First-principles data

Zr4Te3Se in C2; HSE06; formation energy -1.2 eV/atom